r2SCAN+rVV10 gives a free-standing (-111) slab of monoclinic (P21/c) HfO$_2$ with 2 cation layers (clean surface) (remark: not checked against measurements) a surface stress along the cell's 6.69 Å edge (positive if tensile) of 3.86 N/m, a surface stress perpendicular to the cell's 6.69 Å edge (positive if tensile) of 2.61 N/m and a magnitude of the shear surface stress along the cell's 6.69 Å edge of 0.05 N/m.